α-cristobalite SiO2 (101) with silanol number αOH = 4.9 nm⁻² (single silanols), C atom (in a molecule with no bond to the surface; bonded to H, N and 2 C; one of 2 alike) of intact adsorbed SiH3(NiPr2), coverage = 0.61/nm2 by r2SCAN on r2SCAN+rVV10 geometries -> ground-state QTAIM charge of C 0.35 e, Bader charge on C in the core-hole state, including the charge of the hole -0.72 e, core-hole-induced increase in the adsorbate's Bader electron count (overestimates CT) 0.05